First-principles data

calcium niobium oxide CaNb2O6 (#12), (010) slab, 7.6 Å thick | HSE12s | calculated energy band gap: 5.50 eV
Zr2Sn intermetallic (#62), (100) slab, 8.9 Å thick | DFT-r2SCAN | DOS within ~0.2 eV of EF: 1.143 states/eV per atom
gold tin antimonide Au3Sn2Sb (#15), (100) slab, 10.2 Å thick | r²SCAN+D3(BJ)-ATM | workfunction: 4.37 eV
AuAg3In8 intermetallic (#221), (111) slab, 11.4 Å thick | DFT-HSE06 (remark: doubtful) | DOS within ~0.2 eV of EF: 0.237 states/eV per atom
iron nickel telluride FeNiTe (#164) | r²SCAN+rVV10 (remark: doubtful: differences from other cells or methods may come from unequal k-meshes, smearings or other settings) | highest spin magnetic moment among all atomic sites: 2.940 μB
NbVF6 (Fm-3m), Mo substituting for Nb, 1 in 4 | DFT-PBEsol (remark: not the ground state; doubtful: the cell isn't fully relaxed) | DOS within ~0.4 eV of EF: 0.674 states/eV per atom | electron spin polarization in an energy window around EF: -6.38 % | cell spin magnetic moment: 7.016 μB | highest spin magnetic moment among all atomic sites: 2.005 μB
cesium lithium antimonide Cs2LiSb (#63), point defect Ge_Sb, 1 out of 8 | DFT-r2SCAN | cell spin magnetic moment: 1 μB | highest spin magnetic moment among all atomic sites: 0.290 μB
zirconium nickel phosphide ZrNi4P2 (#136), point defect W_Zr, 1 out of 4 | r²SCAN+SOC | DOS within ~0.4 eV of EF: 0.665 states/eV per atom
bismuth aluminum oxide BiAlO3 (#54), (001) slab, 4.9 Å thick | DFT-HSE06 | average nearest-neighbor distance ⟨dNN⟩: 1.995 Å | geometric slab thickness excluding atomic radii: 3.042 Å | closest atom–atom distance: 1.887 Å
SrMg4 (I4/m), (110) surface, 15.2 Å film | r²SCAN+SOC | DOS within ~0.2 eV of EF: 0.559 states/eV per atom
Mg3La4Co2 (P2/m), neutral La vacancy (15-fold site), 36-atom cell, from the pure elements | DFT-PBEsol | ΔEf: 2.36 eV
Mg2PdAu4Zn intermetallic (#123), point defect Hg_Au, 1 out of 16 | TM (remark: doubtful: it includes the strain energy of another functional's geometry) | ΔE_sub: 0.39 eV
NbW2Mo4 intermetallic (#107), (100) slab, 7.9 Å thick | r²SCAN+SOC (remark: doubtful: it includes the strain energy of another functional's geometry) | γ_surf: 3.74 J m⁻²
SrZn3 intermetallic (#12), (100) slab, 10.6 Å thick | r²SCAN+rVV10 | DOS within ~0.4 eV of EF: 0.475 states/eV per atom
KMg4Bi3 intermetallic (#166) | DFT-r2SCAN | calculated energy band gap: 0.40 eV
PtNi5Al6 intermetallic (#47), neutral point defect Pt_Al (next to 6 Al and 8 Ni), supercell of 24 atoms | DFT-r2SCAN | DOS within ~0.4 eV of EF: 0.465 states/eV per atom
chalcopyrite CdGeAs2, point defect W_Ge, 1 out of 8 | MS1 (remark: doubtful: the moment doesn't fit the electron count, so bands are partly filled on this k-mesh) | calculated E_LUMO − E_HOMO: 0.000 eV
B2 LuCd (110), 15.3 Å thick | DFT-PBEsol | workfunction: 3.88 eV
ordered Ta0.875Nb0.125 (100) (#139), 7.0 Å thick | MACE-MPA-0 (machine-learned potential) | γ_surf: 2.22 J m⁻²
tantalum niobium carbide TaNb5C3 (#146), neutral point defect Nb_Ta, pure-element reservoirs, 36-atom supercell | TM (remark: doubtful: it includes the strain energy of another functional's geometry) | ΔEf: 0.15 eV
SrCaAg intermetallic (#107), (100) slab, 5.7 Å thick | DFT-PBEsol | calculated energy band gap: 0.00 eV
Ti3In (Pm-3m), Au substituting for In, 1 in 8 | rev-vdW-DF2 | ΔE_sub: -0.70 eV
zirconium tungsten germanide ZrWGe (#62) | DFT-PBEsol (remark: without LO-TO splitting) | highest-frequency Γ mode without LO–TO splitting: 279 cm-1
TaRh2 (Pnma), (001) surface, 12.3 Å film | DFT-r2SCAN | workfunction: 4.23 eV
Ruddlesden-Popper Rb3Cd2Cl7 | DFT-PBEsol (remark: without LO-TO splitting) | highest-frequency Γ mode without LO–TO splitting: 244 cm-1
beryllium zinc telluride BeZn2Te3 (#44), (100) slab, 4.2 Å thick | DFT-HSE06 | calculated energy band gap: 3.33 eV
Ti3CuAl8 intermetallic (#44), neutral point defect V_Ti (site 2 of 3), pure-element reservoirs, 24-atom supercell | DFT (LDA) (remark: doubtful: it includes the strain energy of another functional's geometry) | ΔEf: 2.21 eV
TaMo3Ge7Si (#6), point defect W_Mo (next to 9 Ge), 1 out of 6 | HSEsol | DOS within ~0.4 eV of EF: 0.171 states/eV per atom
MoRu2Co intermetallic (#187) | PET-OMat-S (machine-learned potential) | elastic stiffness coefficient c44: 109.0 GPa | ν_VRH: 0.290 | isotropic aggregate VP: 5.862 km s⁻¹ | speed of sound (shear waves, polycrystal): 3.187 km s⁻¹ | θD^el: 443.5 K
Sn2O3 (C2/m), sheet, 1 layer | DFT (LDA) | electron affinity (EA): 3.69 eV
zirconium tin sulfide ZrSnS4, point defect Bi_Sn in a sheet, 1 out of 6 | AM05 | workfunction: 6.57 eV
Cu2SnTe3 (Cm) | DFT-PBEsol | atomic volume: 27.9 Å3/atom